First-principles data

When Ni2Se (Cmcm, No. 63) is calculated with r2SCAN, with independent particles, the imaginary part of the film's refractive index at 365 nm is 2.08 and the index of refraction of the film at 365 nm is 1.36. We ran r²SCAN on ringwoodite (dimagnesium silicate) and found that its total magnetic moment per atom is 0.0 μ_B/atom. We ran r2SCAN+rVV10 on hexagonal InGaO3 (P63/mmc) and found that its formation energy is -2.0 eV atom⁻¹. We ran r2SCAN+rVV10 on KAu3In4(101) (P4/mmm, No. 123) and found that its work function is 3.4 eV. When Nb3Al2 (P4/mbm, No. 127) is calculated with r2SCAN+rVV10, the atomic volume is 17 Å3/atom. When Pr4GaSe3 (R-3m, No. 166) is calculated with r²SCAN, the shear modulus of elasticity is 32 GPa and the modulus of elasticity in tension is 84 GPa. We ran r2SCAN, with independent particles on ZrSb (Cmcm, No. 63) and found that its imaginary part of the film's refractive index at 365 nm is 2.25 and its index of refraction of the film at 365 nm is 3.10. We ran AMSET without the carriers' screening of phonons (r2SCAN's bands fitted to HSE06's, with spin-orbit coupling) on Mg5SeS4 (I4/mmm, No. 139) and found that its fraction of hole scattering due to polar phonons in the pure crystal at room temperature is 91 %, its p-type power factor anisotropy at room temperature (AMSET, best-axis peak over worst-axis value at the same doping) is 3.2, its (S²σ)_max for hole doping along the highest-PF axis (AMSET, T = 300 K) is 4.8 μW/(cm K²), its electrical conductivity σ computed with AMSET for 10¹⁹ cm⁻³ hole doping at room temperature is 15 S/cm and its hole mobility at p = 10¹⁹ cm⁻³ and 300 K (AMSET) is 9 cm²/(V s). When Al2MoO6 (P42/mnm, No. 136) is calculated with Boltzmann equation in r2SCAN, the off-diagonal share of the lattice thermal conductivity at 600 K from r2SCAN Boltzmann transport is 20.65 %, the max-to-min anisotropy ratio of the phonon thermal conductivity at 600 K from r²SCAN BTE calculations is 1.15, the minimum over directions of the lattice thermal conductivity κl at 600 K from r2SCAN Boltzmann transport is 5.04 W/mK, the mean relative phonon linewidth at 600 K (BTE, r2SCAN) is 5.03 % and the mean phonon thermal conductivity at 600 K calculated with the r2SCAN functional is 5.55 W/mK. When Zr4CuAl (P-6m2, No. 187) is calculated with r²SCAN, the total magnetic moment per atom is 0.0 μ_B/atom. We ran Meep, on r2SCAN with the gap of HSE06 on 6H-Ba3Cr2MoO9 and found that its wire-grid PER at 365 nm is 9.8 dB and its wire grid polarizer transmission (365 nm) is 56 %. We ran ensemble Monte Carlo (on r2SCAN's valleys corrected by HSE06, with an input set by hand) on MgZn2Se3 (Cc, No. 9) (bands: hse06, direction: fastest, kelvin: 300, field: 100, length: 50, mass: 0.175, screening: 0.072, height: 0.9) (remark: with an input chosen by hand) and found that its electron peak velocity v_peak is 1.61 10⁷ cm/s, its applied field needed to bring electrons to 90% of their highest drift velocity is 49 kV/cm, its electric field at peak electron drift velocity is 63 kV/cm, its drop in electron drift velocity from its peak to its value at twice the peak field is 32 %, its v_drift (electrons, F = 100 kV/cm) is 1.28 10⁷ cm/s and its electron ⟨E⟩ at 100 kV/cm is 0.693 eV. We ran Boltzmann equation in r2SCAN, with Zn's mass set to 24.3 on Mg4ZnO5 (C2/m, No. 12) (temperature: 300, mass of: Zn, mass: 24.3) and found that its orientation-averaged phonon thermal conductivity at room temperature from the Boltzmann transport equation using r²SCAN and a modified mass for one element is 29.77 W/mK, its maximum directional κL at room temperature from the r2SCAN phonon Boltzmann transport equation with one element's mass modified is 34.24 W/mK, its κ_lat along the lowest-conductivity axis (T = 300 K, BTE, r²SCAN, mass of one atomic species changed) is 24.98 W/mK, its ratio of κph along the most conductive direction to that along the least conductive at room temperature with one element assigned a different mass (Boltzmann transport, r²SCAN meta-GGA) is 1.37, its direction-averaged κL at room temperature without isotope scattering (r2SCAN phonon BTE, modified atomic mass for one element) is 31.40 W/mK and its mean fractional linewidth ⟨Γ/ω⟩ at room temperature from the phonon BTE (r2SCAN, one element assigned a different mass) is 1.02 %. When BaNi4O8 (R-3m, No. 166) is calculated with r2SCAN+U, with HSE06's ε∞, the ω_max(Γ) with LO–TO splitting is 670 cm-1. We ran r²SCAN on Cr2SiO5 (I41/amd, No. 141) (temperature: 300) (remark: without scattering by spins) and found that its phonon thermal conductivity κph in the direction where it is highest, from the Boltzmann equation with r2SCAN at room temperature is 34.66 W/mK, its Tr(κL)/3 of the isotopically pure material at room temperature (BTE, r2SCAN functional) is 28.54 W/mK, its r2SCAN-BTE κl ∥ a at room temperature is 34.66 W/mK, its b-axis κl at room temperature obtained by solving the BTE with the r²SCAN functional is 34.66 W/mK and its lattice thermal conductivity along [001] at room temperature obtained by solving the BTE with r2SCAN force constants is 15.57 W/mK. When MgNiGe2O6 (R3) is calculated with r²SCAN, the theoretical Eg is 3.1 eV. We ran r²SCAN on Mg2GeSiN4 (I-42m) and found that its phonon thermal conductivity κph in the direction where it is highest, from the Boltzmann equation with r2SCAN at room temperature is 85.01 W/mK. We ran r²SCAN on HfMn3Pd12(001) (P4/mmm, No. 123) and found that its E_surf is 1.6 J m-2. When ScNb2O6 (P21/c) is calculated with DD-r2SCANH with spin-orbit coupling, the theoretical Eg is 1.8 eV. We ran r²SCAN on Pd2InAs (P21/c) and found that its shear modulus of elasticity is 36 GPa and its modulus of elasticity in tension is 98 GPa. We ran r2SCAN+rVV10, with independent particles on Pb3GeO5 (P21, No. 4) (gap: own, wavelength: 193, period: 100, width: 30, height: 150) and found that its index of refraction of the film at 193 nm is 2.04 and its imaginary part of the film's refractive index at 193 nm is 1.38. We ran Boltzmann equation in r2SCAN+rVV10 on Hg2CdSe3 (Cc) and found that its mean relative phonon linewidth at room temperature (BTE, r2SCAN) is 10.03 %. We ran phonons alone in r2SCAN, at 300 K on TcAl (P4/nmm, No. 129) and found that its electron mean free path λ at room temperature (r2SCAN, with any SOC correction) is 28.5 nm and its resistivity due to electron-phonon scattering at room temperature is 24.01 μΩ·cm. When Pd6Se (Pnma, No. 62) is calculated with r2SCAN+rVV10, the Ep,mid/Ep,max of the three principal plasma energies is 0.99, the solar absorption efficiency of a flat surface is 39 %, the light transmittance τv of a layer of thickness 10 nm under daylight illumination is 22 %, the plasmonic figure of merit −ε′/ε″ at 633 nm is 0.12, the reflectance at 633 nm is 58 % and the difference in reflectivity between polarization directions at a wavelength of 633 nm is 3 points.